First-principles data

r2SCAN meta-GGA predicts that Ba4YSn3O12 (Im-3m) has an ω_p of 1.30 eV, an rms band velocity at the Fermi level of 1.66 ×10⁵ m/s, a ρλ of 49.7 ×10⁻¹⁶ Ω m² and a current spin polarization of -97 %.
r2SCAN+rVV10 predicts that BaAgBi2 (P4/nmm) has an ω_p of 3.71 eV, an rms band velocity at the Fermi level of 5.21 ×10⁵ m/s, a ρλ of 21.0 ×10⁻¹⁶ Ω m², a lowest plasma frequency ω_p of 1.87 eV, a largest principal plasma frequency of 4.35 eV and a product of bulk resistivity and mean free path (ρ_0λ) along the optimal axis of 15.8 ×10⁻¹⁶ Ω m².
r2SCAN meta-GGA predicts that CsTe2O6 (Fd-3m) has an ω_p of 1.45 eV, an rms band velocity at the Fermi level of 6.24 ×10⁵ m/s and a ρλ of 155 ×10⁻¹⁶ Ω m².
r2SCAN+rVV10 predicts that Sr4Sb2N (I4/mmm) has an ω_p of 2.14 eV, an rms band velocity at the Fermi level of 3.30 ×10⁵ m/s, a ρλ of 37.1 ×10⁻¹⁶ Ω m², a lowest plasma frequency ω_p of 1.49 eV, a largest principal plasma frequency of 2.41 eV and a product of bulk resistivity and mean free path (ρ_0λ) along the optimal axis of 29.8 ×10⁻¹⁶ Ω m².
r2SCAN meta-GGA gives YPd5Al7 (Imm2) an ω_p of 3.10 eV, an rms band velocity at the Fermi level of 4.34 ×10⁵ m/s, a ρλ of 25.0 ×10⁻¹⁶ Ω m², a lowest plasma frequency ω_p of 2.37 eV, a largest principal plasma frequency of 3.99 eV and a product of bulk resistivity and mean free path (ρ_0λ) along the optimal axis of 17.5 ×10⁻¹⁶ Ω m².
r2SCAN meta-GGA predicts that ScCu3Al2 (P6_3/mmc) has an ω_p of 4.73 eV, an rms band velocity at the Fermi level of 6.89 ×10⁵ m/s, a ρλ of 15.4 ×10⁻¹⁶ Ω m², a lowest plasma frequency ω_p of 2.75 eV, a largest principal plasma frequency of 5.46 eV and a product of bulk resistivity and mean free path (ρ_0λ) along the optimal axis of 11.4 ×10⁻¹⁶ Ω m².
r2SCAN meta-GGA gives RuPdAl2 (P4/mmm) an ω_p of 4.99 eV, an rms band velocity at the Fermi level of 8.71 ×10⁵ m/s, a ρλ of 18.4 ×10⁻¹⁶ Ω m², a lowest plasma frequency ω_p of 4.96 eV, a largest principal plasma frequency of 5.07 eV and a product of bulk resistivity and mean free path (ρ_0λ) along the optimal axis of 17.6 ×10⁻¹⁶ Ω m².
r2SCAN meta-GGA predicts that SrLaCuSi3 (Fmmm) has an ω_p of 2.95 eV, an rms band velocity at the Fermi level of 4.00 ×10⁵ m/s, a ρλ of 24.4 ×10⁻¹⁶ Ω m², a lowest plasma frequency ω_p of 2.11 eV, a largest principal plasma frequency of 3.41 eV and a product of bulk resistivity and mean free path (ρ_0λ) along the optimal axis of 18.1 ×10⁻¹⁶ Ω m².
r2SCAN meta-GGA predicts that La2HfIn9 (P4/mmm) has an ω_p of 4.28 eV, an rms band velocity at the Fermi level of 6.87 ×10⁵ m/s, a ρλ of 20.4 ×10⁻¹⁶ Ω m², a lowest plasma frequency ω_p of 3.97 eV, a largest principal plasma frequency of 4.43 eV and a product of bulk resistivity and mean free path (ρ_0λ) along the optimal axis of 19.0 ×10⁻¹⁶ Ω m².
r2SCAN meta-GGA gives Hf8C3N3S2 (P-3m1) an ω_p of 3.07 eV, an rms band velocity at the Fermi level of 4.33 ×10⁵ m/s, a ρλ of 25.5 ×10⁻¹⁶ Ω m², a lowest plasma frequency ω_p of 2.53 eV, a largest principal plasma frequency of 3.30 eV and a product of bulk resistivity and mean free path (ρ_0λ) along the optimal axis of 21.8 ×10⁻¹⁶ Ω m².
r2SCAN+rVV10 predicts that La4PNSe2 (P2/m) has an ω_p of 3.05 eV, an rms band velocity at the Fermi level of 4.85 ×10⁵ m/s, a ρλ of 27.5 ×10⁻¹⁶ Ω m², a lowest plasma frequency ω_p of 2.63 eV, a largest principal plasma frequency of 3.41 eV and a product of bulk resistivity and mean free path (ρ_0λ) along the optimal axis of 22.6 ×10⁻¹⁶ Ω m².
r2SCAN meta-GGA predicts that ErIrSn (P-62m) has an ω_p of 3.51 eV, an rms band velocity at the Fermi level of 3.80 ×10⁵ m/s, a ρλ of 17.8 ×10⁻¹⁶ Ω m², a lowest plasma frequency ω_p of 2.95 eV, a largest principal plasma frequency of 4.43 eV and a product of bulk resistivity and mean free path (ρ_0λ) along the optimal axis of 11.1 ×10⁻¹⁶ Ω m².
r2SCAN meta-GGA predicts that La3Cu4Sn2Ge2 (Immm) has an ω_p of 2.66 eV, an rms band velocity at the Fermi level of 4.80 ×10⁵ m/s, a ρλ of 35.4 ×10⁻¹⁶ Ω m², a lowest plasma frequency ω_p of 2.17 eV, a largest principal plasma frequency of 3.42 eV and a product of bulk resistivity and mean free path (ρ_0λ) along the optimal axis of 22.7 ×10⁻¹⁶ Ω m².
r2SCAN meta-GGA predicts that Ca2Pd6Bi (C2/m) has an ω_p of 3.93 eV, an rms band velocity at the Fermi level of 5.05 ×10⁵ m/s, a ρλ of 17.1 ×10⁻¹⁶ Ω m², a lowest plasma frequency ω_p of 3.45 eV, a largest principal plasma frequency of 4.45 eV and a product of bulk resistivity and mean free path (ρ_0λ) along the optimal axis of 13.7 ×10⁻¹⁶ Ω m².
r2SCAN meta-GGA gives Y2MgAu4Zn3 (P-4m2) an ω_p of 5.48 eV, an rms band velocity at the Fermi level of 7.03 ×10⁵ m/s, a ρλ of 11.9 ×10⁻¹⁶ Ω m², a lowest plasma frequency ω_p of 4.30 eV, a largest principal plasma frequency of 5.99 eV and a product of bulk resistivity and mean free path (ρ_0λ) along the optimal axis of 10.1 ×10⁻¹⁶ Ω m².
r2SCAN+rVV10 predicts that LiBaTe2 (P4/nmm) has an ω_p of 4.31 eV, an rms band velocity at the Fermi level of 13.7 ×10⁵ m/s, a ρλ of 36.3 ×10⁻¹⁶ Ω m², a lowest plasma frequency ω_p of 0.12 eV, a largest principal plasma frequency of 5.27 eV and a product of bulk resistivity and mean free path (ρ_0λ) along the optimal axis of 24.2 ×10⁻¹⁶ Ω m².